Simulation summary

When zinc blende aluminum phosphide is calculated with DFT-r2SCAN, the interatomic separation r(P-Al) for the 4 Al atoms closest to P is 2.37 Å and the stretching force constant between phosphorus and each of its 4 nearest aluminum atoms is 6.3 eV/Å².